[r²SCAN] B20 NiSi (space group P213), dilute P solute: phosphorus heat of solution = 0.80 eV, P solution enthalpy at saturation = 1.09 eV, P solute misfit volume ΔV = 1.5 Å^3